DFT results

compound & space group & case & theory & remark & result \\
\hline
Zr4IrPt7Ag4 & Immm & middle pair & r2SCAN+SOC & doubtful: it includes the strain energy of another functional's geometry & energy of the pair relative to the two isolated defects 0.008 eV \\
(11-20) Sr2NiCu3Si2 surface & P3m1 & 6.1 Å film & HSE03 & - & WF 3.33 eV \\
Os2PO5 & I41/amd & - & r2SCAN & - & electronic DOS in a window of about ±0.4 eV centered on the Fermi energy 0.092 states/eV per atom \\
β-MgMoO4 & - & P incorporated on the Mg sublattice (site 1 of 2), 25% P & HSE06 & - & a 10.18 Å; unit-cell parameter b 9.745 Å; c-axis lattice parameter 7.041 Å; average of the 6 shortest interatomic distances from the doping site 2.325 Å; change in average atomic volume 3.514 % \\